Formula, Space group, Functional, Remark, Result
Ba3PCl3, Pm-3m, DFT-PBEsol, doubtful, mean electronic relative permittivity 5.303; mean lattice thermal conductivity at 300 K 2.394 W/(m K); mean lattice thermal conductivity at 300 K with a single isotope of each element 2.401 W/(m K); long-wavelength refractive index (mean over directions) 2.303
ordered Sr0.5Ca0.5Mg2InSn, Amm2, DFT-r2SCAN, -, density 4.214 g/cm³; mean distance to the nearest neighbour 2.998 Å; lattice constant a 6.568 Å; lattice constant b 6.574 Å; lattice constant c 12.63 Å; mean distance from the In site to its 5 nearest neighbours 2.887 Å